DFT results

[CCSD(T) on pairs of molecules (with Hartree-Fock, MP2 and D4 for the rest)] SiH3Br (Cmc21): E_latt from CCSD(T) = 37.7 kJ mol⁻¹